Computed values

HISS gives O vacancy in the vicinity of the a-Al2O3/a-HfO2 interface (3-coordinated site (all Al) in a-Al2O3, 4.2 Å away from interface 2, EF at the top of the a-HfO2 valence band, μ set by molecular O2) (remark: one site in one model; a nearby site is lower; a lower state of another sort isn't counted; a lower structure may be missing; not checked against measurements) a formation energy, charge state +2 of -2.03 eV. HSE06 (relaxed in HSE06) predicts that O at an interstitial site in amorphous In-Ga-Zn oxide (In:Ga:Zn = 1:1:2 at. ratio) (at a site where it rests at charge 0 as a peroxide ion, with O bonded to Ga at 1.89 Å, Ga at 1.97 Å, and O bonded to Zn at 2.10 Å, In at 2.14 Å, Fermi level at the conduction band minimum, against ½O2) (remark: a learned potential made the glass; not checked against measurements, and a related check on crystals missed; one site in one model; includes a lasting rearrangement of the glass) has a formation energy of the defect in the -2 charge state of -1.18 eV. RPBE//rev-vdW-DF2 predicts that CH2CH adsorbed on the Al/Ni-terminated NiAl(110) surface (remark: the same calculation in rev-vdW-DF2 missed its lab check) has an energy of formation from CH4(g) and H2(g) of 3.17 eV. rev-vdW-DF2 gives CH2CCH adsorbed on the Al/Rh-terminated RhAl(110) surface (remark: this method missed its lab check) an energy of formation from CH4(g) and H2(g) of 3.29 eV. HISS gives fluorine substituting for oxygen in amorphous indium zinc oxide with In:Zn = 2:1 (O site originally coordinated by two Zn (1.89, 1.98 Å) and two In (2.15, 2.18 Å), Fermi level at the CBM, relative to ½F2 and ½O2) (remark: a learned potential made the glass; not checked against measurements; one site in one model) a formation energy of the defect in the +1 charge state of -0.76 eV and a formation energy of the defect in the -1 charge state of 1.16 eV. r2SCAN+rVV10//rev-vdW-DF2 predicts that atomic C adsorbed on Si-terminated hexagonal MoSi2(10-11) (remark: the same calculation in rev-vdW-DF2 missed its lab check) has an energy of formation from CH4(g) and H2(g) of 1.67 eV. RPBE//rev-vdW-DF2 predicts that CHCO adsorbed on the Rh(211) surface (remark: the same calculation in rev-vdW-DF2 missed its lab check) has a formation energy taking CH4(g), H2O(g) and H2(g) as reference states of 3.04 eV. DD-PBE0 gives self-trapped holes (a peroxide at charge +2) in amorphous InGaZnO4 (cooled at 270 K/ps) (on atoms within a few Å of an O site at the top of the valence band, originally bonded to Zn at 1.84 Å, Ga at 1.89 Å, Zn at 1.92 Å, Fermi level at the conduction band minimum, against the perfect film) (remark: a learned potential made the glass; not checked against measurements, and a related check on crystals missed; one site in one model) a formation energy of the defect in the +2 charge state of 4.17 eV.